Calculated properties

r2SCAN meta-GGA gives triclinic Ag$_{2}$ScGaSSe$_{3}$ in P1, #1 a conduction-band effective mass of 0.86 m_e.

r2SCAN meta-GGA predicts that monoclinic Sn$_{2}$GeSiO$_{8}$ in C2/m, #12 has a conduction-band effective mass of 0.26 m_e.

r2SCAN meta-GGA gives V2WO8 in Cm a conduction-band effective mass of 1.27 m_e.

optB86b-vdW+U predicts that MgZn4S5 in R-3m has a conduction-band effective mass of 0.23 m_e.

GGA-PBEsol gives tetragonal Ba$_{2}$ScAgO$_{4}$ in P4/mmm, #123 a conduction-band effective mass of 1.63 m_e.

HSE06 hybrid DFT gives monoclinic Sr$_{2}$AgAuO$_{4}$ in C2/m, #12 a conduction-band effective mass of 1.00 m_e.

DFT-LDA gives cubic MgZnNa$_{2}$F$_{6}$ in Fm$\bar{3}$m, #225 a conduction-band effective mass of 0.51 m_e.

HISS+SOC predicts that orthorhombic Ra$_{3}$BaO$_{4}$ in Cmmm, #65 (remark: doubtful) has a conduction-band effective mass of 0.47 m_e.

BLYP predicts that NaScCdH6 in P-6 has a conduction-band effective mass of 0.59 m_e.

HSE06 hybrid DFT gives Ba3Ca2Bi2O2 in P-4m2 a conduction-band effective mass of 0.20 m_e.

r²SCAN+D3(BJ) predicts that monoclinic Sn$_{3}$S$_{2}$Se$_{4}$ in Cm, #8 (remark: doubtful) has a conduction-band effective mass of 0.36 m_e.

SCAN+rVV10 predicts that RbKNaAs in F-43m has a conduction-band effective mass of 0.14 m_e.

HSE06 hybrid DFT gives monoclinic Sr$_{2}$AlGeP in P2$_{1}$/m, #11 a conduction-band effective mass of 0.38 m_e.

r2SCAN meta-GGA gives rhombohedral HgZn$_{5}$S$_{4}$Te$_{2}$ in R3, #146 a conduction-band effective mass of 0.16 m_e.

GGA-PBEsol gives CaY2F8 in C2/m a conduction-band effective mass of 0.63 m_e.

GGA-PBEsol predicts that monoclinic Ag$_{3}$ScIn$_{2}$Se$_{6}$ in C2/m, #12 has a conduction-band effective mass of 0.15 m_e.